Computed values

Task: estimate the r2SCAN with HSE06 band edges result for Cl at the O position in RbSmO2 (#166) (remark: further charges may be stable; 4f levels left out).
Answer: ε(+1/0) − Ev 4.90 eV and Ec − ε(+1/0) 0.03 eV

Q: What does RPA+ on r2SCAN's orbitals give for a neutral vacant O site (on the site with bonds of Hf 2.04, Hf 2.05, Hf 2.14 Å) in monoclinic hafnium dioxide (charge state 0) (remark: this method missed its lab check)?
A: The E_form vs. ½ O2(g) is 6.86 eV.

Task: estimate the DFT-HSE06 result for N at the O position in alpha-dibismuth trimolybdenum dodecaoxide (site 4e at 0.38 0.21 0.43) (remark: further charges may be stable).
Answer: ε(+3/−1) − Ev 1.48 eV and Ec − ε(+3/−1) 2.21 eV

Q: What does r2SCAN+rVV10 give for the (110) surface plane of MgTe (magnesium telluride) (#216) (MgTe termination above MgTe, from the bulk band edges)?
A: The electron affinity χ is 3.03 eV.